DFT results

Compound & Symmetry & Theory & Computed Kohn–Sham gap of the rocksalt phase [eV] \\
\hline
InN & F-43m & the relaxation of a second structure type (r2SCAN+rVV10) & 0.47 \\
zinc blende MgSe & F-43m & the relaxation of a second structure type (r2SCAN) & 2.47 \\